DFT results

Calculations on NbMoRu6 (space group P4/mmm) ((001) in-plane biaxial strain of +3%) with r²SCAN yield an out-of-plane strain normal to (001) of -3.293 %.
Calculations on GeTaCSn (space group P3m1) with LDA (remark: doubtful: it includes the strain energy of another functional's geometry) yield a formation enthalpy of 0.63 eV/atom.